Calculated properties

* Mo2Rh3Pt3 (Pm): r²SCAN dip position in the reflection spectrum 660 nm, minimum reflectance of the dip 63 %
* Ni2InSi (P63/mmc, hexagonal): r²SCAN dip position in the reflection spectrum 460 nm, minimum reflectance of the dip 36 %
* SrMgAl (Pnma): r²SCAN dip position in the reflection spectrum 490 nm, minimum reflectance of the dip 55 %
* LaRhBr (R-3m, rhombohedral): r²SCAN+rVV10 dip position in the reflection spectrum 490 nm, minimum reflectance of the dip 44 %
* ScHfIn (I4mm, tetragonal): r²SCAN dip position in the reflection spectrum 520 nm, minimum reflectance of the dip 51 %
* SrCu2As2 (P4/nmm, tetragonal): r²SCAN dip position in the reflection spectrum 570 nm, minimum reflectance of the dip 27 %
* CaIr6Si4 (P-6m2): r²SCAN dip position in the reflection spectrum 700 nm, minimum reflectance of the dip 48 %
* La2Ir2Al (Immm, orthorhombic): r²SCAN dip position in the reflection spectrum 530 nm, minimum reflectance of the dip 43 %